DFT results

When a single Ag adatom on Cu(110) under 1.5% of biaxial tension is calculated with transition-state theory on PBEsol with r2SCAN+rVV10's prefactor (remark: not checked against measurements), the single-path hopping rate in the second most favourable direction at 25 °C is 1.7e-06 s⁻¹, the single-path hopping rate in the second most favourable direction at 100 °C is 0.0076 s⁻¹, the single-path hopping rate in the second most favourable direction at 250 °C is 110 s⁻¹ and the single-path hopping rate in the second most favourable direction at 400 °C is 22000 s⁻¹.